First-principles data

W6Ni7 [R-3m], +0.5% biaxial strain in the (0001) plane / WC / density of states N(E) averaged over approximately EF ± 0.4 eV: 1.093 states/eV per atom
Fe₂Ru₉Cu [P4/mmm], -1.5% (001) biaxial strain / PBEsol / density of states N(E) averaged over approximately EF ± 0.4 eV: 1.146 states/eV per atom / largest single-site spin moment (m_max): 0.001 μ_B / E_strained − E_unstrained: 7.417 meV atom⁻¹ / mean biaxial stress (tension positive): -6.651 GPa